First-principles data

| formula | space group | system | theory | remark | result |
|---|---|---|---|---|---|
| α-cristobalite SiO2(101) with 4.9 single silanols per nm² | - | C atom (in a molecule with no bond to the surface; bonded to 2 H and 2 C; one of 2 alike) of intact adsorbed BuSH, coverage 0.61 per nm² | PBEsol ΔSCF on r2SCAN+rVV10 geometries | not checked against measurements | core-level C 1s binding-energy shift (relative to C bonded to 2 H and 2 C in gaseous BuSH, 1.52 and 1.53 Å from its heavy neighbours) -0.50 eV |
| GaInZnO$_{4}$ | R3m | ordered arrangement assumed, O-site local environment: 1 × Ga, 3 × Zn | DFT-PBEsol | - | on-site force constant of O along the softest direction 12.5 eV/Å²; on-site force constant of O along the intermediate principal axis 12.5 eV/Å²; O self-force constant along the stiffest principal axis 12.8 eV/Å² |
| NbAs | I4$_{1}$md | glide by [1$\bar{1}$0] on the (001) slip plane, interlayer distance across the slip plane: 1.97 Å | LDA on r2SCAN geometries | not checked against measurements | unstable stacking energy, atoms relaxed laterally as well as along the fault normal 1570 mJ/m² |
| bcc Mo(211) under a thin melt-quenched Ta layer | - | layer loading 25 atoms per square nanometre, mean of 2 model structures, 146 Å² cell in plane | LAK + Boltzmann transport | the same calculation in r2SCAN missed its lab check; a learned potential made the layer; so thin a layer can crystallize, which makes the result depend on the cell | complement of the specularity parameter, 1 - p (0 for specular scattering) 0.684; dρ/d(1/t) per surface in the thick-film limit, averaged over transport directions 8.11 μΩ cm nm; one surface's contribution to (ρ − ρ$_{0}$)d in a thick film with current along [1$\bar{1}$$\bar{1}$] 6.59 μΩ cm nm; one surface's contribution to (ρ − ρ$_{0}$)d in a thick film with current along [01$\bar{1}$] 9.63 μΩ cm nm |
| Ir | Fm$\bar{3}$m | stretched along [100], otherwise unconstrained | DFT-r2SCAN | past the first instability in r2SCAN | ε$_{trans}$ (⊥ load, ⊥ [010]) at ε$_{axial}$ = +27.5% -5.5 %; ε$_{trans}$ (⊥ load, ⊥ [010]) at ε$_{axial}$ = +30% -5.8 % |
| bare RuAl(110) | - | Cl atom (bonded to Ru of the surface) of intact adsorbed SOCl2, coverage 1.00 per nm² | r2SCAN+rVV10 | partly dissociated, with a bond stretched by over 18%; at best metastable, as a reacted form is lower | Cl–Ru bond length to the surface 2.37 angstrom; perpendicular height above the outermost heavy atom of the adsorbate-free substrate 2.4 angstrom |
| gas-phase dissociative electron attachment e⁻ + ZnEt(SiMe3) → Zn(SiMe3)⁻ + C2H5 | - | - | ωB97M-V//ωB97X-D3(BJ) | not checked against measurements | thermochemical threshold at 0 K 1.86 eV |
| Co-for-N substitution in a suspended h-BN monolayer | - | - | DFT-HSE06 | - | favored charge state with the Fermi energy at the gap centre 0.00 e; largest stable q (signed) 1 e; minimum stable defect charge q$_{min}$ -1 e |
| Mg/Ti co-substituted wurtzite GaN with cation-site fractions of 16.7% Mg and 16.7% Ti | - | film orientation (0001), 0% biaxial strain, Ga$_{32}$Mg$_{8}$Ti$_{8}$N$_{48}$ simulation cell, one quasi-random structure | DFT-r2SCAN | not checked against measurements | basal-plane static dielectric constant at fixed strain 10.85; static dielectric constant along c at fixed strain 12.58 |
| Σ11 (77-1)/(-5-57)[1-10] asymmetric tilt grain boundary in diamond-cubic Si | - | - | DFT-HSE06 | not checked against measurements; a lower structure may exist; may depend on the cell's size | grain boundary energy 0.584 J/m2 |
| bare Mo(110) versus α-cristobalite SiO2(101) with 4.9 NH2 per nm² | - | initial uptake of MoCl5 after the inhibitor aniline (100 Pa; a full layer wherever it stays), gas-phase precursor at a pressure of 10 Pa | transition-state theory on r2SCAN+rVV10 (no better than guessing on published processes) | this method missed its lab check on sticking probabilities; first steps on ideal surfaces, not a film's selectivity; the limits are for a further step that takes 1 s or no time; the slab has a lower form; this approach missed its lab check on selectivity | lower limit of log10 of the uptake rate on Mo(110) over that on aminated cristobalite (400 °C) -1.8; lower limit of log10 of the uptake rate on Mo(110) over that on aminated cristobalite (550 °C) -2.2; upper limit of log10 of the uptake rate on Mo(110) over that on aminated cristobalite (400 °C) 0.0; upper limit of log10 of the uptake rate on Mo(110) over that on aminated cristobalite (550 °C) 0.1 |
| [WO$_{3}$(H$_{2}$SiO$_{4}$)]2− in water | - | distorted trigonal bipyramidal, singlet, ligand bound by 2 O, protonated at O ×2; ligand, in any protonation state: silicate | ωB97M-V/SMD//B3LYP-D4 with no outer waters | - | E$_{HOMO}$ -9.712 eV; LUMO level (possibly a diffuse orbital) 0.747 eV; solvation energy from a continuum solvent model -924.8 kJ/mol; μ (center-of-mass origin) 9.30 D |